r2SCAN meta-GGA predicts that TaLaSr$_2$O$_6$ (P2$_1$/c, #14) has a frequency of the strongest IR mode of 256 1/cm, an I$_{IR}$ of the strongest band of 1538 km/mol, a ΣI_IR of 11425 km/mol and a highest polar LO phonon frequency of 666 1/cm. r²SCAN+U and HSE06 gives RuCoSrO$_5$ (C2/c, #15) a frequency of the strongest IR mode of 523 1/cm, an I$_{IR}$ of the strongest band of 2934 km/mol, a ΣI_IR of 15348 km/mol and a highest polar LO phonon frequency of 784 1/cm. r²SCAN and HSE06 predicts that IrCuSrO$_6$ (C2, #5) has a frequency of the strongest IR mode of 602 1/cm, an I$_{IR}$ of the strongest band of 1282 km/mol, a ΣI_IR of 5670 km/mol and a highest polar LO phonon frequency of 818 1/cm. r²SCAN+rVV10 and r²SCAN gives CdZn4Te4S (Imm2) a frequency of the strongest IR mode of 181 1/cm, an I$_{IR}$ of the strongest band of 376 km/mol, a ΣI_IR of 1830 km/mol and a highest polar LO phonon frequency of 319 1/cm. r2SCAN meta-GGA gives Cu2InAlS4 (I-4) a frequency of the strongest IR mode of 425 1/cm, an I$_{IR}$ of the strongest band of 834 km/mol, a ΣI_IR of 2240 km/mol and a highest polar LO phonon frequency of 450 1/cm. r2SCAN meta-GGA gives BaGeB$_2$Se$_6$ (P1, #1) a frequency of the strongest IR mode of 521 1/cm, an I$_{IR}$ of the strongest band of 520 km/mol, a ΣI_IR of 2526 km/mol and a highest polar LO phonon frequency of 628 1/cm. r2SCAN meta-GGA predicts that Ta$_2$InBiO$_8$ (P$\bar{1}$, #2) has a frequency of the strongest IR mode of 465 1/cm, an I$_{IR}$ of the strongest band of 1317 km/mol, a ΣI_IR of 17182 km/mol and a highest polar LO phonon frequency of 854 1/cm. r²SCAN and HSE06 predicts that CuSmCaO$_3$Cl (P4/nmm, #129) has a frequency of the strongest IR mode of 315 1/cm, an I$_{IR}$ of the strongest band of 1282 km/mol, a ΣI_IR of 4230 km/mol and a highest polar LO phonon frequency of 654 1/cm.